First-principles data

| crystal | symmetry | case | theory | result |
|---|---|---|---|---|
| diarsenic triselenide (As2Se3) | C2/m | tungsten interstitial (W_{i}) | DD-RSH-CAM | r_min(W–Se), charge state q = +4 2.43 Å; r_min(W–Se), charge state q = +2 2.28 Å; r_min(W–Se), charge state q = +1 2.34 Å; r_min(W–Se), charge state q = 0 2.34 Å; r_min(W–Se), charge state q = -2 2.34 Å |
| zinc monoselenide (ZnSe) | - | tungsten interstitial (W_{i}) | DD-RSH-CAM | r_min(W–Se), charge state q = +3 2.72 Å; r_min(W–Zn), charge state q = +2 2.62 Å; r_min(W–Zn), charge state q = +1 2.60 Å; r_min(W–Zn), charge state q = 0 2.59 Å |
| wurtzite cadmium(II) selenide | P6_3mc | tungsten interstitial (W_{i}) | r2SCAN+rVV10 | r_min(W–Se), charge state q = +3 2.71 Å; r_min(W–Se), charge state q = +2 2.68 Å |